Compound & Space group & Case & Theory & Remark & Result \\
\hline
HfZrO4 & P-1 & cadmium substitutional on zirconium (CdZr), ordered phase of the alloy & HSE & this charge state isn't settled & distance from the Cd atom to its nearest neighbour, O (charge +2) 2.12 Å; displacement of the Cd atom from the lattice site (charge +2) 0.26 Å \\
cubic (zinc-blende) ZnS(110) with H2S adsorbed two-thirds molecularly and one-third dissociatively as SH and H, at one molecule per surface Zn site & - & band of the wag of SH2 bonded to Zn (mixed with the rock of SH2 bonded to Zn; the higher in wavenumber of 2 such; one mode per cell) at the reacting site before the step S-H* + SiMe3(NMe2) → S-SiMe3* + HNMe2, lateral cell size 1.2 nm² & r2SCAN+rVV10 & - & share of the named motion in the band 63 % \\
HfOsGe & P-62m & - & TASK & not checked against measurements; the lattice has imaginary phonons at 295 K in one or more functionals & Fermi surface area summed over both spins 18.9 Å⁻²; mean Fermi velocity 6.17 ×10⁵ m/s; density of states at the Fermi level 0.361 states/(eV atom) \\
a-InGaZnO4 with 6.9 surface OH sites per nm² & - & band of the O-H stretch of hydrogen-bonded OH bonded to Ga and In (one mode per cell) at the reacting site before the step O-GaMe2* + H2O → O-GaMe(OH)* + CH4 (earlier: GaMe3 binds at O-H and loses Me as CH4), lateral cell size 1.2 nm² & GGA-PBEsol & not checked against measurements; one small patch, and a learned potential made the glass; noisy force constants; rough, from few k-points & infrared intensity (per cell, summed over both in-plane directions) 1700 km/mol \\
initially bare anatase TiO2(001), after adsorbing 1.6 HF per nm² & - & removal of one surface atom as H2O(g), 1.28 nm² cell & RPBE//r2SCAN+rVV10 & not checked against measurements; a rebuilt layer, which a real surface needn't reach; an upper bound; the starting surface has a lower form & removal energy (at the easiest site found, with any ligands taken from the surface) 2.07 eV \\
CH3CH(CH3)NCCH2 adsorbed on the NiSi (010) facet terminated by nickel and silicon (b axis shortest, c axis longest) & - & - & optB88-vdW//rev-vdW-DF2 & the same calculation in rev-vdW-DF2 missed its lab check & adsorption energy (negative if bound) -2.90 eV; formation energy (against CH4(g), NH3(g) and H2(g)) 3.18 eV \\
Nb4N3 & I4/mmm & boron hopping between interstitial positions, B displacing N from its site, fastest direction lying in the (001) plane & RPBE + harmonic transition-state theory on rescaled r2SCAN geometries and vibrations & not checked against measurements; a lower path may have been missed & log10 of the diffusivity in m²/s (100 °C) -63.8; log10 of the diffusivity in m²/s (400 °C) -37.7; log10 of the diffusivity in m²/s (800 °C) -25.5; activation energy of diffusion (Arrhenius slope at 400 °C) 4.35 eV; log10 of the diffusion prefactor D0 in m²/s (400 °C) -5.1 \\
wurtzite AlN & P63mc & nitrogen interstitial complexed with a germanium substitutional on aluminum (N_{i}–Ge_{Al}), Q = -1, S = 1/2, point group ~Cs & HSE & this charge is never the stable one & net spin on all the Al atoms 0.17 electrons; net spin on all the Ge atoms 0.32 electrons; net spin on all the N atoms 0.52 electrons \\
C vacancy with added 2 H near the interface of SiO2 on the polar faces of 4H-SiC & - & interface 1 (SiO2 on the silicon face, (0001), of 4H-SiC), 3.8 Å into the 4H-SiC & HSE & one site in one model; not checked against measurements & binding energy (positive if bound) relative to 2 free H atoms (charge +2 before and after) 4.86 eV; binding energy (positive if bound) relative to 2 free H atoms (charge +1 before and after) 4.87 eV; binding energy (positive if bound) relative to 2 free H atoms (charge 0 before and after) 4.92 eV; binding energy (positive if bound) relative to 2 free H atoms (charge -1 before and after) 4.57 eV; binding energy (positive if bound) relative to 2 free H atoms (charge -2 before and after) 4.29 eV; binding energy (positive if bound) relative to 2 free H atoms (Fermi level at the VBM of 4H-SiC) 4.86 eV \\
4H-SiC & P63mc & Al on Si's site next to Cl on C's site, in its lowest form at each charge & HSE & not checked against measurements & lowest principal value of the elastic dipole (positive if it expands the crystal) (charge +1, Fermi level at the valence band top) 12.6 eV; middle principal value of the elastic dipole (positive if it expands the crystal) (charge +1, Fermi level at the valence band top) 22.4 eV; highest principal value of the elastic dipole (positive if it expands the crystal) (charge +1, Fermi level at the valence band top) 24.8 eV \\
a 2-atom Bi cluster on bare wurtzite ZnO(10-10) & - & lowest flat-lying form & r2SCAN+rVV10 & - & shortest Bi-Bi distance within the cluster 2.87 Å; shortest distance to a surface O atom 2.24 Å; net Bader charge on the cluster 0.70 e; net Hirshfeld spin moment on the cluster 0.0 μB; adhesion energy against the free cluster frozen in this shape (positive if bound) 2.33 eV \\
association complex formed by Al(CH3)2Cl and SiH2I2 in the gas phase before they exchange ligands to yield Al(CH3)2I and SiH2ClI & - & in the singlet electronic state & ωB97M-V//ωB97X-D3(BJ) & not checked against measurements & enthalpy at 298 K relative to the separated reactants -31.9 kJ/mol \\
Si2N2O & Cmc21 & vacancy on the silicon sublattice complexed with a fluorine substitutional on oxygen (VSi–FO), charge -1, C1 symmetry, atom: the defect's F, with 1 Si as neighbours & PBEsol at r2SCAN's lattice & - & single-atom (Einstein) wavenumber (stiffest axis, with all other atoms held) 691 cm-1 \\
diamond-cubic Ge & - & niobium on a lattice site (NbGe), q = +1, off-site relaxation to a geometry resembling Nb_i + neighboring vacancy & r²SCAN & rough, as its electronic state depends on the k-points & distance from Nb to Ge (the 10th nearest Ge among the neighbors of Nb and of its starting site) 4.45 Å; stretching force constant between Nb and Ge (the 10th nearest Ge among the neighbors of Nb and of its starting site) 0.3 eV/Å² \\
TaN(001)/amorphous HfO2/TaN(001) with an excess of 4.8 O atoms nm⁻² & - & Ta atom (bonded to 4 N at 2.10 to 2.28 Å and 1 O at 2.16 Å; 2.3 Å from the defect's centre; in the electrode's outer plane) at an N vacancy (0.3 Å outside the electrode's outer plane) in a stack & r2SCAN ΔSCF & atoms' shifts narrowly missed their lab check; one small model of the interface; the stack has a lower, rebuilt form; includes a wider rearrangement of the stack; atoms move off their sites & core-level Ta 4f binding-energy shift (relative to the same atom without the defect) -0.66 eV \\
amorphous In-Ga-Zn oxide (In:Ga:Zn = 2:3:1) & - & Ga atom (neighbours O at 1.91, 1.92 and 2.04 Å; H at 1.53 Å; nearest metal Ga at 3.15 Å; 1.53 Å from the defect) at an O vacancy with one H 2.5 Å away (charge -1; as H on metal; the missing O was bonded to 2 Ga and 1 Zn; the metals nearest to the vacant site are Ga at 1.4 Å, Zn at 1.6 Å, Ga at 2.9 Å, Ga at 3.4 Å and Zn at 3.4 Å) & r²SCAN & such values missed their lab check; a learned potential made the glass; metals trap two of the electrons, and in HSE06 such forms are almost never as stable as charge +1; the sign means little, as η is near 1 & quadrupole coupling C_Q of ⁷¹Ga -32.9 MHz; field-gradient asymmetry η 0.93 \\
the reaction Ir(C2H4)2(acac)* → Ir(C2H4)2* + acac* on Ir(211) precovered with 7.7 CO per nm² & - & 1.82 nm² cell, acac: acetylacetonate & r2SCAN+rVV10//rev-vdW-DF2 & the same calculation in rev-vdW-DF2 missed its lab check on clean surfaces' barriers; the barrier may be too high, as the path starts above the reactants' lowest state; DFT didn't follow the whole path & activation barrier from the adsorbed reactant 0.33 eV; energy of the transition state relative to the gas-phase reactant -1.19 eV \\
Si(110) with a monolayer of H (one on each outermost Si atom) & - & etch step (*Si)(*SiH)2Si• + IF5(g) → (*Si)(*SiH)2SiF + IF4(g) (the dangling bond taking F from IF5), periodic slab with a lateral area of 1.25 nm² & r2SCAN+rVV10 & - & zero-point correction to the activation barrier (from the adsorbed state) -0.05 eV; zero-point correction to the transition-state energy (relative to the separated reactants) -0.06 eV; zero-point correction to the adsorption energy before reaction -0.01 eV; zero-point correction to the reaction energy (from the separated reactants to the separated products) -0.04 eV \\
WC & P-6m2 & suspended (0001)-oriented film, 1.28 nm in thickness,, ordered array of 6.8 chlorine adatoms per nm² on the upper face of 9 atomic layers ending in tungsten on both sides & r²SCAN & this method missed its lab check on elements' work functions & work function (mean of the top and bottom faces) 4.27 eV \\
aqueous cleavage of the Si-Si bond of Si(OH)-Si at a corner of a ten-atom cage cut from silicon and capped with H, as on a (111) face (a cluster model of silicon) by acid hydrolysis with H3O⁺ & - & 3 additional explicit water molecules, 1 M etchant, direct pathway without adduct formation & ωB97M-V/C-PCM//B3LYP-D4 & this method missed its lab check; the change with temperature is unreliable; probably too high, as the hydronium must stay beside the bond & log10 of the Eyring rate per bond in s⁻¹ (80 °C, 1 mol/L of etchant) -15.1; log10 of the Eyring rate per bond in s⁻¹ (160 °C, 1 mol/L of etchant) -12.0 \\
scandium-doped Hf0.75Zr0.25O2, monoclinic P21/c polymorph, 12.5% cation-site substitution, 3.12% of O sites vacant as compensation & - & no applied stress, one SQS realization with cell contents Hf21Zr7Sc4O62 & LDA & not checked against measurements & energy relative to the polar Pca21 phase -38.7 meV per formula unit \\
RuTi & Pm-3m & calcium diffusing by the vacancy mechanism, initial configuration Ca on Ru site plus V(Ru), ground-state pair has Ca shifted to the Ti site & PBEsol on r2SCAN geometries & not checked against measurements; a structure wasn't relaxed in its final electronic state; an upper bound; activation energies built on it missed their lab check & migration barrier (in all three dimensions) 4.04 eV; top of the highest hop in which the guest moves (above the lowest guest-vacancy pair) 1.11 eV \\
a-In-Zn-O (cation ratio In:Zn = 1:3) & - & In atom (with a share of the trapped electrons; neighbours O at 2.14, 2.18, 2.26 and 2.41 Å; nearest metal In at 2.93 Å; 2.09 Å from the defect) at an O vacancy (charge 0; the missing O was bonded to 2 In and 1 Zn; nearest metals In at 2.0 Å, In at 2.1 Å, Zn at 2.6 Å, Zn at 2.8 Å and Zn at 3.4 Å) & HSE06 on r2SCAN geometries & such values missed their lab check, which had only other elements; a learned potential made the glass; it may ionize in a larger cell & quadrupole coupling C_Q of ¹¹⁵In 185 MHz; field-gradient asymmetry η 0.75 \\
substitutional N on an O site near the amorphous HfO2/amorphous InGaZn4O7 interface & - & at a depth of 2.8 Å in amorphous HfO2 from interface 2, with 3 Hf and 1 Zn nearest neighbors & HSE & one site in one model; includes a wider rearrangement of the stack; not converged with the cell's size; this method missed its lab check; includes rebonding & vertical level above valence band of amorphous InGaZn4O7 (charge +1 to +2) 0.26 eV; relaxation energy after the vertical transition (charge +1 to +2) 1.69 eV; mass-weighted displacement ΔQ between the charge states (+2/+1) 25.8 amu^½ Å \\
amorphous Zr2Al2O7 & - & reaction Zr-O + HCl → Zr-Cl + H-O of one molecule with one Zr-O bond, at one 2.17 Å bond picked as typical, with the attacked Zr bonded to 8 O, and the leaving O to 1 Al and 2 Zr at angles of 97° and 112° to the bond & r2SCAN+rVV10 & this method missed its lab check on reaction energies; a learned potential made the glass; other bonds change too; the search is unsure in glasses with a metal; the molecule splits at another bond first; the attacked bond doesn't fully break & reaction energy (from the free gas and the empty glass, negative if favourable) 2.18 eV \\
amorphous In-Ga oxide (In:Ga = 3:1) & - & Ga atom (with a share of the trapped electrons; neighbours O at 1.86, 1.92 and 2.02 Å; nearest metal In at 2.68 Å; 2.37 Å from the defect) at interstitial H (charge -1; as a hydroxyl; nearest metals Ga at 2.3 Å, Ga at 2.4 Å, In at 2.8 Å, In at 3.0 Å and In at 3.1 Å) & r²SCAN & not checked against measurements; a learned potential made the glass; it may ionize in a larger cell; metals trap two of the electrons, and in HSE06 such forms are almost never as stable as charge +1; without the cell's charged background, about 0.2 eV higher per unit of positive charge; with the core hole its sign may differ & initial-state Ga 1s binding-energy shift (relative to its element's mean in the defect-free film) 0.18 eV; initial-state Ga 1s binding-energy shift (relative to the same atom without the defect) 0.07 eV \\
a-InGaZnO (In:Ga:Zn = 1:3:2) & - & O atom (bonded to 1 In and 2 Zn; 3.01 Å from the defect) at an O vacancy (charge 0; the missing O was bonded to 2 In, 1 Ga and 1 Zn; nearest metals In at 1.8 Å, Zn at 1.9 Å, In at 2.3 Å, Zn at 3.2 Å and Ga at 3.2 Å) & HSE06 on r2SCAN geometries & such values missed their lab check; a learned potential made the glass; includes a lasting rearrangement of the glass & quadrupole coupling C_Q of ¹⁷O 6.00 MHz \\
BN & F-43m & magnesium substitutional on boron complexed with a carbon substitutional on nitrogen (MgB–CN), most stable geometry for each charge state & HSE & it may have changed its form; not checked against measurements & transition level above the valence band top at -2% biaxial strain in the (001) plane in the most favourable orientation (+1/0) 0.092 eV \\
a-InGaZnO (In:Ga:Zn = 4:2:3) & - & hydroxyl's O at interstitial H (charge -1; with two electrons trapped on metals) & r2SCAN ΔSCF & a learned potential made the glass; without the cell's charged background, about 0.2 eV higher per unit of positive charge; most sites may ionize in a larger cell; some sites include a lasting rearrangement of the glass; most sites are probably less stable than at charge +1 & core-level O 1s binding-energy shift (relative to its element's mean in the defect-free film, mean over 24 sites) 1.13 eV; core-level O 1s binding-energy shift (relative to its element's mean in the defect-free film, lowest of 24 sites) 0.53 eV; core-level O 1s binding-energy shift (relative to its element's mean in the defect-free film, highest of 24 sites) 2.08 eV; core-level O 1s binding-energy shift (relative to its element's mean in the defect-free film, mean over the 6 sites where it's bonded to 2 In and 1 Zn) 1.17 eV \\
pre-reaction complex of the gas-phase oxidative addition IrH(CO)3 + CH3CH2I → IrH(C2H5)I(CO)3 & - & in the singlet electronic state & ωB97X-D3(BJ) & - & C-I distance (bond that the reaction breaks) 2.13 Å; C-I Mayer bond order (bond that the reaction breaks) 1.00; Ir-C distance (bond that the reaction forms) 3.75 Å; Ir-C Mayer bond order (bond that the reaction forms) 0.00; Ir-I distance (bond that the reaction forms) 2.72 Å; Ir-I Mayer bond order (bond that the reaction forms) 0.39 \\
the product complex of the gas-phase ligand exchange Rh(hfac)(CO)2 + SiH2Cl2 → RhH(CO)2 + SiHCl2OC(CF3)(CHC(CF3)(O)) & - & singlet; hfac: hexafluoroacetylacetonate & PW6B95-D3(BJ)//ωB97X-D3(BJ) & not checked against measurements & enthalpy at 298 K relative to the separated reactants 16.6 kJ/mol \\
CuAl2 & I4/mcm & vacancy on the aluminum sublattice complexed with an interstitial oxygen atom (V_{Al}–O_{i}) & RPBE & not checked against measurements & formation energy relative to that of O's most stable site (extreme Cu-rich limit, where a native defect costs no energy) 0.67 eV; formation energy relative to that of O's most stable site (extreme Al-rich limit, where a native defect costs no energy) 1.05 eV; formation energy relative to that of O's most stable site (chemical potentials midway between their two extremes) 0.86 eV \\